{"formula": "tetragonal LaFeSi3", "sg": "I4mm", "case": "(100) slab, t_film = 4.1 Å", "xc": "HISS", "net spin moment [μB per atom]": 0.59}
{"formula": "tetragonal Pd5Ni", "sg": "P4/mmm", "case": "(110) slab, t_film = 3.8 Å", "xc": "r2SCAN", "net spin moment [μB per atom]": 0.48}
{"formula": "Fe6Co", "sg": "R-3m", "case": "(0001) surface, 11.3 Å film", "xc": "r2SCAN", "net spin moment [μB per atom]": 2.59}
{"formula": "triclinic NbV3S12", "sg": "P1", "xc": "HSE06+D3(BJ)", "remark": "doubtful", "net spin moment [μB per atom]": 0.00}
{"formula": "tetragonal Rb4IrO4", "sg": "I4/m", "case": "(100) slab, t_film = 16.3 Å", "xc": "LDA", "remark": "not the ground state", "net spin moment [μB per atom]": 0.33}
{"formula": "tetragonal CaMnRuSi2", "sg": "I-4m2", "case": "(100) slab, t_film = 7.9 Å", "xc": "HSE06", "net spin moment [μB per atom]": 0.70}
{"formula": "orthorhombic LuFeO3", "sg": "Pnma", "case": "(100) surface, 11.0 Å film", "xc": "r2SCAN+rVV10", "net spin moment [μB per atom]": 1.00}
{"formula": "tetragonal Hf2CrIr", "sg": "P4/mmm", "xc": "HSE06", "net spin moment [μB per atom]": 0.25}
{"formula": "Mg2ZnNiO4", "sg": "Cmmm", "xc": "LDA", "remark": "not the ground state", "net spin moment [μB per atom]": 0.25}
{"formula": "YFe2CoC", "sg": "P4/mmm", "xc": "r2SCAN", "remark": "doubtful", "net spin moment [μB per atom]": 0.49}
{"formula": "trigonal RbFeO6I", "sg": "P312", "xc": "PBEsol", "net spin moment [μB per atom]": 0.22}
{"formula": "HfZrMoO6", "sg": "P1", "xc": "PBEsol", "net spin moment [μB per atom]": 0.22}
{"formula": "tetragonal MgMnPd6", "sg": "I4mm", "case": "(100) slab, t_film = 7.8 Å", "xc": "PBEsol", "net spin moment [μB per atom]": 0.58}
{"formula": "rhombohedral Co2AgAl4", "sg": "R-3m", "case": "(11-20) slab, t_film = 4.2 Å", "xc": "PBEsol", "net spin moment [μB per atom]": 0.27}
{"formula": "tetragonal Fe2Co3Pt5", "sg": "P4/mmm", "case": "(110) slab, t_film = 3.8 Å", "xc": "HSE06", "remark": "doubtful: the cells may be in different spin or electronic states, so their differences needn't come from the stated change", "net spin moment [μB per atom]": 1.58}
{"formula": "tetragonal CoPt2Ni", "sg": "I4/mmm", "xc": "r2SCAN", "net spin moment [μB per atom]": 0.96}
{"formula": "ZrFeSb", "sg": "P63mc", "case": "(11-20) surface, 8.6 Å film", "xc": "HSE06", "net spin moment [μB per atom]": 0.74}
{"formula": "AgTl2VCl6", "case": "thin (10-10)-oriented layer, ca. 12 Å thick, in the ordered crystal's own setting, outermost Cl sites occupied by I", "xc": "HSE06", "net spin moment [μB per atom]": 0.20}
{"formula": "orthorhombic Sm2S3", "sg": "Pnma", "case": "(001) slab, t_film = 7.5 Å", "xc": "PBEsol", "net spin moment [μB per atom]": 2.00}
{"formula": "orthorhombic NpI3", "sg": "Cmcm", "case": "two-dimensional crystal, layer count 2", "xc": "rVV10+SOC", "net spin moment [μB per atom]": 0.94}
{"formula": "rhombohedral BaVF6", "sg": "R-3", "xc": "HSE06", "net spin moment [μB per atom]": 0.12}
{"formula": "WV3Se8", "sg": "Cm", "case": "sheet, 2 layers", "xc": "rVV10", "net spin moment [μB per atom]": 0.21}
{"formula": "CeAgCd2", "sg": "Fm-3m", "case": "(110) surface, 5.0 Å film", "xc": "r2SCAN", "net spin moment [μB per atom]": 0.29}
{"formula": "hexagonal Mn4AlC2As", "sg": "P-6m2", "case": "(11-20) slab, t_film = 7.3 Å", "xc": "HISS", "net spin moment [μB per atom]": 1.52}